First-principles data

Compound  Symmetry  Theory  CIELAB lightness L*  CIE a*  b*  CIELAB chroma
Y5PtAg4  P4/mmm  r2SCAN  70  5  10  11